Computed values

Compound & Space group & Case & Theory & Remark & Result \\
\hline
SrSb₂O₆ (strontium metaantimonate) & C2/m & - & MS2 & - & formation energy -1.99 eV atom⁻¹ \\
CuPt₆Hf & P4/mmm & point defect Ni(Cu), 1 out of 4 & HSE06 & doubtful & M_tot per cell 6.166 Bohr magnetons \\
FeRb₂Se₂O₆ & R-3m & point defect Cu(Fe), 1 out of 4 & PBEsol & - & M_tot per cell 13 Bohr magnetons; largest on-site spin moment 3.628 Bohr magnetons \\
Rb₂SiS₃ & C2/m & point defect B(Si), 1 out of 6 & LDA & - & M_tot per cell 1 Bohr magnetons; largest on-site spin moment 0.496 Bohr magnetons \\
MgCa₂O₃(001) surface & Immm & d_slab = 19.5 Å & GW (G0W0 from PBEsol) & doubtful & calculated E_g 3.67 eV \\
Al₄CuAg(11-20) surface & P3m1 & d_slab = 7.1 Å & HSE06 & doubtful: it includes the strain energy of another functional's geometry & specific surface energy 1.02 J m⁻² \\
CoHfSi(100) surface & I4/mmm & d_slab = 3.7 Å & mBEEF & doubtful: it includes the strain energy of another functional's geometry & specific surface energy 2.50 J m⁻² \\
scheelite-type cesium pertechnetate(001) surface & - & d_slab = 7.0 Å & MACE-MPA-0 (machine-learned potential) & - & specific surface energy 0.18 J m⁻² \\
AlP₃(0001) surface & R-3m & d_slab = 9.1 Å & r2SCAN+rVV10 & - & CBM depth below vacuum 5.11 eV \\
AgTaS₂(10-10) surface & P6₃/mmc & d_slab = 8.5 Å & HISS+SOC & doubtful: it includes the strain energy of another functional's geometry & specific surface energy 1.12 J m⁻² \\
Pt (platinum) & - & (111)-cut slab, ~9 Å thick, outermost Pt replaced by Ni & HSE06 & doubtful: the cells may be in different spin or electronic states, so their differences needn't come from the stated change & workfunction 4.73 eV \\
CoPt2Ni9 & P-3m1 & - & r2SCAN & - & Poisson's ratio ν_H in the Hill approximation 0.292; longitudinal wave velocity of the polycrystalline aggregate 5.463 km/s; transverse acoustic velocity v_T in polycrystalline form 2.962 km/s; elastic-constant Debye temperature T_D 435.3 K \\